Within PBEsol, Be3Zn2SeTe4 (R3m) (-2.25% uniaxial strain along [11-20], other dimensions held) is found to have a mean NN distance of 2.389 Å, a minimum distance from Zn to its nearest neighbors of 2.440 Å and a longest Zn–X distance (X = first-shell neighbor) of 2.609 Å.

orthorhombic CaCd2PdPt (Cmcm) (at the lattice parameters of CaMg2PdPt) was studied in r2SCAN, where its mean NN distance equals 2.712 Å and its mean distance between the cadmium site and the 8 closest atoms equals 2.822 Å.

Within r2SCAN, cubic Ba2AuSb (Fm-3m) (+4.5% (001) biaxial strain, out-of-plane dimension fixed) is found to have a mean NN distance of 3.687 Å, a minimum distance from Ba to its nearest neighbors of 3.687 Å and a longest Ba–X distance (X = first-shell neighbor) of 3.687 Å.

anatase HfO2 (I41/amd) (+2% uniaxial strain along [001], other dimensions held) was studied in r2SCAN, where its mean NN distance equals 2.059 Å, its minimum distance from Hf to its nearest neighbors equals 2.059 Å and its longest Hf–X distance (X = first-shell neighbor) equals 2.141 Å.

cubic platinum diphosphide (PtP2) (Pa-3) (at the lattice parameters of PtAs2) was studied in r2SCAN, where its mean NN distance equals 2.347 Å and its mean distance between the phosphorus site and the 4 closest atoms equals 2.460 Å.

tetragonal LaCoSi (P4/nmm) (at the lattice parameters of YCoSi) was studied in PBEsol, where its mean NN distance equals 2.498 Å and its mean distance between the lanthanum site and the 8 closest atoms equals 2.967 Å.

trigonal VTi2SiC4 (P3m1) (-1.5% [11-20] uniaxial strain, lateral dimensions fixed) was studied in r2SCAN, where its mean NN distance equals 1.937 Å, its minimum distance from Si to its nearest neighbors equals 1.873 Å and its longest Si–X distance (X = first-shell neighbor) equals 1.940 Å.

tetragonal In3Al2As5 (I-4m2) (at the lattice parameters of In3Al2P5) was studied in HSE06, where its mean NN distance equals 2.465 Å and its mean distance between the arsenic site and the 4 closest atoms equals 2.482 Å.

trigonal In3Ga3As2Sb4 (P3m1) (at the lattice parameters of In3Al3As2Sb4) was studied in r2SCAN, where its mean NN distance equals 2.642 Å and its mean distance between the gallium site and the 4 closest atoms equals 2.646 Å.

Within PBEsol, orthorhombic tantalum pentoxide (Ta2O5) (Cmmm) (+5.4% [100]/[010] shear strain) is found to have a mean NN distance of 1.926 Å, a minimum distance from Ta to its nearest neighbors of 1.901 Å and a longest Ta–X distance (X = first-shell neighbor) of 2.189 Å.

hexagonal manganese disilicide (MnSi2) (P6_422) (at the lattice parameters of VSi2) was studied in r2SCAN, where its mean NN distance equals 2.479 Å and its mean distance between the manganese site and the 10 closest atoms equals 2.562 Å.

Within r2SCAN, V4CN3 (Cmm2) (on the lattice of Ta4CN3) is found to have a mean NN distance of 2.217 Å and a mean distance between the vanadium site and the 6 closest atoms of 2.234 Å.

monoclinic SiGeO4 (Cc) (+0.8% (001) biaxial strain) was studied in r2SCAN (remark: doubtful: two programs disagree under PBEsol), where its mean NN distance equals 1.638 Å.

rhombohedral SnGe (R-3m) (+2% (0001) biaxial strain, out-of-plane dimension fixed) was studied in r2SCAN, where its mean NN distance equals 2.660 Å, its minimum distance from Sn to its nearest neighbors equals 2.670 Å and its longest Sn–X distance (X = first-shell neighbor) equals 2.784 Å.

Within r2SCAN, monoclinic Cu2Au2Ag (C2/c) (+1.5% (001) biaxial strain, out-of-plane dimension fixed) is found to have a mean NN distance of 2.706 Å, a minimum distance from Ag to its nearest neighbors of 2.734 Å and a longest Ag–X distance (X = first-shell neighbor) of 2.904 Å.

Within r2SCAN, monoclinic HfMoSn2S8 (C2/m) (+1.5% (010) biaxial strain, out-of-plane dimension fixed) is found to have a mean NN distance of 2.493 Å, a minimum distance from Sn to its nearest neighbors of 2.586 Å and a longest Sn–X distance (X = first-shell neighbor) of 2.628 Å.

rhombohedral Zn3Cd (R-3m) (at the lattice parameters of Zn3In) was studied in r2SCAN, where its mean NN distance equals 2.713 Å and its mean distance between the cadmium site and the 12 closest atoms equals 3.001 Å.

Within HSE06, anti-K2NiF4-type Ca4Bi2O (+2.25% [001]/[110] shear strain) is found to have a mean NN distance of 2.716 Å, a minimum distance from Ca to its nearest neighbors of 2.369 Å and a longest Ca–X distance (X = first-shell neighbor) of 2.705 Å.

Within r2SCAN+D3(BJ), Pt2S3Te (P3m1) (+3% biaxial strain in the (0001) plane, other dimensions held) is found to have a mean NN distance of 2.489 Å, a minimum distance from Te to its nearest neighbors of 2.613 Å and a longest Te–X distance (X = first-shell neighbor) of 2.613 Å.

trigonal Na2CdSe2 (P3m1) (at the lattice parameters of Na2CdS2) was studied in r2SCAN, where its mean NN distance equals 2.699 Å and its mean distance between the selenium site and the 7 closest atoms equals 2.804 Å.

hexagonal PbSnS2 (P6_3mc) (at the lattice parameters of CdSnS2) was studied in r2SCAN+rVV10, where its mean NN distance equals 2.682 Å and its mean distance between the lead site and the 4 closest atoms equals 2.716 Å.

hexagonal Hf2GeN (P6_3/mmc) (at the lattice parameters of Ti2GeN) was studied in r2SCAN, where its mean NN distance equals 2.267 Å and its mean distance between the hafnium site and the 3 closest atoms equals 2.144 Å.

hexagonal Sc2AsTe (P6_3/mmc) (-3% (0001) biaxial strain, out-of-plane dimension fixed) was studied in r2SCAN, where its mean NN distance equals 2.721 Å, its minimum distance from Te to its nearest neighbors equals 2.924 Å and its longest Te–X distance (X = first-shell neighbor) equals 2.924 Å.

Within r2SCAN, chalcopyrite-type zinc germanium phosphide (+2.25% [100]/[001] shear strain) is found to have a mean NN distance of 2.335 Å, a minimum distance from Zn to its nearest neighbors of 2.353 Å and a longest Zn–X distance (X = first-shell neighbor) of 2.368 Å.